{"formula": "Bi_W substitutional defect in amorphous Ni55W45", "case": "site average", "xc": "PBEsol on r2SCAN geometries", "remark": "not checked against measurements; a learned potential made the glass; only 1 site gave a value; sites were chosen for an easy hop of the host's atom", "binding energy to a neighboring W vacancy (positive = attractive) [eV]": 1.05}
{"formula": "Ge_W substitutional defect in amorphous Ta40W35Si25", "case": "site average", "xc": "RPBE on r2SCAN geometries", "remark": "not checked against measurements; a learned potential made the glass; only 1 site gave a value; sites were chosen for an easy hop of the host's atom", "binding energy to a neighboring W vacancy (positive = attractive) [eV]": 0.26, "migration barrier into a neighboring W vacancy [eV]": 1.12, "ΔQ relative to W self-diffusion (ΔEm − Eb, vacancy mechanism, Eb > 0 for attraction) [eV]": -1.73}
{"formula": "B on W's site in amorphous WSi2", "case": "mean over sites", "xc": "RPBE on r2SCAN geometries", "remark": "not checked against measurements; a learned potential made the glass; some hops differ from the host atom's; only 1 site gave a value; sites were chosen for an easy hop of the host's atom", "binding energy to a neighboring W vacancy (positive = attractive) [eV]": 0.33, "ΔQ relative to W self-diffusion (ΔEm − Eb, vacancy mechanism, Eb > 0 for attraction) [eV]": -0.81}